DFT results

Within PBEsol, a N-on-O substitution in Ag₂PdO₂ (Immm) (12.5% N doping) is found to have a theoretical E_LUMO − E_HOMO of 0.000 eV.
PbIn₂O₄ (C2/m) was studied in r2SCAN, where its mean atomic volume equals 16.1 A^3/atom.
Within PET-OMat-S (machine-learned potential), a neutral Cu-on-Si antisite (next to 6 Cu and 3 Mg) in MgCuSi (P31m) (27-atom cell, from the pure elements) is found to have a formation energy of 0.00 eV.
Within PET-OMAD-S+D3(BJ) (machine-learned potential), AgLiCdSiSe3S (P1) is found to have an E_f of -0.58 eV per atom.